Simulation summary

Task: estimate the r²SCAN+rVV10 result for BaSn₂Bi (Cmcm, no. 63).
Answer: barium electric field gradient (Vzz) -2.97 ×10²¹ V/m², EFG asymmetry parameter η at the Ba site 0.61, size of the Ba NMR quadrupolar coupling CQ 16.9 MHz, highest-frequency Ba NQR line 8.98 MHz, tin electric field gradient (Vzz) -15.5 ×10²¹ V/m² and EFG asymmetry parameter η at the Sn site 0.57

Task: estimate the r²SCAN+rVV10 result for K₂Ag₂NpSe₄ (C2/m, no. 12).
Answer: density of states effective mass for electrons 6.9 m_0, NC (300 K) 4.6e+20 per cm³, splitting between the lowest CB and the next like-spin CB 0.00 eV, effective hole mass 1.1 m_0, density-of-states mass md* for holes 2.1 m_0 and 300 K effective density of valence-band states NV 7.7e+19 per cm³

Q: What does r²SCAN+U+rVV10 give for Fe(H3PO4)2(H2PO4)2 (P-1)?
A: The magnetic moment per atom is 0.13 Bohr magnetons per atom.

Q: What does r2SCAN give for SmHP₄O₁₂ (P1̄, no. 2)?
A: The energy separation ΔE to the next valence band is 0.00 eV.